Computed values

ScInP<sub>2</sub>O<sub>8</sub> (I-4m2, #119); r²SCAN; net moment 0.00 μB/atom
KSbS<sub>2</sub> (C2/c, #15); HSE06; net moment 0.00 μB/atom
Na<sub>5</sub>O<sub>2</sub>Cl (Cmmm, #65); r2SCAN+rVV10; net moment 0.00 μB/atom
CaAgF3 (R-3); r2SCAN+rVV10; calculated band gap 2.66 eV
HfLi<sub>2</sub>I<sub>6</sub> (P-31m, #162); r²SCAN; electronic permittivity by r2SCAN 5.09
ordered Mg<sub>0.5</sub>Zn<sub>0.5</sub>Se<sub>2</sub>C<sub>2</sub>N<sub>2</sub> (P-1, #2); r²SCAN; volume 19.6 Å³/atom
NaLi2PtH3 (P4/mmm); PBEsol; lowest plasma frequency of any direction 0.34 eV; highest plasma frequency of any direction 4.15 eV; root-mean-square Fermi velocity 7.86 10⁵ m/s; resistivity times mean free path 35.8 10⁻¹⁶ Ω m²; resistivity times mean free path, along the best axis 24.0 10⁻¹⁶ Ω m²; spin polarisation of the current, negative for the minority spin 0.0 %
BaB2P4 (C2); r2SCAN+rVV10; net moment 0.00 μB/atom
Hg<sub>4</sub>I (P6/mmm, #191); r2SCAN+rVV10; density 9.60 g/cm³; cohesive energy 0.93 eV/atom; states at Fermi level 0.18 per eV per atom
Ba4AcSbTe4 (I4/mmm); r2SCAN+rVV10; calculated band gap 0.64 eV
ThRb<sub>2</sub>Cl<sub>6</sub> (P-3m1, #164); r2SCAN+rVV10; calculated band gap 5.08 eV
SrHgTeS (Cmc21); HSE06; calculated least direct gap 1.32 eV
ZnPt<sub>2</sub>Mn (I4/mmm, #139); PBE; volume 14.7 Å³/atom
silver tetrachloropalladate (P4/mmm, #123); r2SCAN+rVV10 with independent particles and HSE06's gap, where absorption reaches 1 per μm (remark: by direct transitions alone, 1.13 eV above the indirect gap); photon energy at which absorption reaches 1 per μm 3.13 eV
RhGeSi<sub>2</sub>As<sub>3</sub> (P1, #1); HSE06; calculated least direct gap 1.54 eV
rock salt potassium hydride; a fit to the RPA's screening (on r2SCAN's bands); inverse range of the screening 1.15 Å⁻¹
Sc4Rh7Ge6 (Im-3m); r²SCAN; net moment 0.00 μB/atom
Ga<sub>5</sub>AgMg<sub>2</sub>Li<sub>2</sub> (P4<sub>2</sub>/m, #84); r²SCAN; volume 16.9 Å³/atom
Li<sub>2</sub>GePo<sub>3</sub> (Cmc2<sub>1</sub>, #36); HSE06; calculated band gap 1.06 eV
AuLiNa<sub>2</sub>Te<sub>2</sub> (P-6m2, #187); r2SCAN+rVV10; calculated band gap 0.00 eV
CuPtZr<sub>4</sub> (I422, #97); isotropic Eliashberg theory in PBEsol; superconducting temperature by isotropic Eliashberg theory 2.0 K
TiTa2Se6 (P-31m); optB86b-vdW; calculated band gap 0.00 eV
Cs2SnF4 (Fmm2); DD-r2SCANH with spin-orbit coupling; excess of the least direct gap over the band gap by DD-r2SCANH 0.19 eV
RuTi<sub>2</sub>MgH<sub>4</sub> (P4/mmm, #123); PBEsol; volume 9.1 Å³/atom